Computed values

TiCu6Ga (space group P4/mmm), Hg substituting for Ga, 1 in 4 / rev-vdW-DF2 / density of states within about 0.4 eV of the Fermi level 0.638 states/eV per atom
HfZr4N5 (space group C2/m), neutral Zr vacancy (site 1 of 2), 30-atom cell / PBE / density of states within about 0.4 eV of the Fermi level 0.258 states/eV per atom
Lu2Pd2In (space group No. 127), Cu(Pd) center, 25% Cu / r²SCAN / density of states within about 0.4 eV of the Fermi level 0.551 states/eV per atom
TiTaNbC3 (space group Pm), neutral O interstitial, 24-atom cell / r²SCAN / density of states within about 0.4 eV of the Fermi level 0.289 states/eV per atom
Pd (space group Fm-3m), neutral Pd vacancy, 27-atom cell / PBE (remark: doubtful) / density of states within about 0.4 eV of the Fermi level 1.639 states/eV per atom
BaSrSi4 (space group No. 164), In(Si) center (site 1 of 2), 1 in 16 / r²SCAN / density of states within about 0.4 eV of the Fermi level 0.283 states/eV per atom
Al4N3P (space group No. 156), v(Al)^0 center (site 4 of 4), 32-atom cell / PBEsol / density of states within about 0.4 eV of the Fermi level 0.128 states/eV per atom
Hf3ZrTi2C3N3 (space group No. 157) / rVV10 / density of states within about 0.4 eV of the Fermi level 0.350 states/eV per atom
InMnO3 (space group No. 194), v(Mn)^0 center, 30-atom cell / PBE (remark: not the ground state) / density of states within about 0.4 eV of the Fermi level 0.113 states/eV per atom / spin polarisation near the Fermi level 73.83 % / net spin moment of the cell 17 μB / largest spin moment on one atom 3.363 μB
CuZnAl4 (space group No. 97), Li(Cu) center, 1 in 4 / PBE / density of states within about 0.4 eV of the Fermi level 0.278 states/eV per atom
Pt3Li2 (space group No. 12) / PBEsol (remark: doubtful) / density of states within about 0.4 eV of the Fermi level 0.457 states/eV per atom
Zr5Al2C3 (space group C2/m), neutral B interstitial, 30-atom cell / PBE / density of states within about 0.4 eV of the Fermi level 0.298 states/eV per atom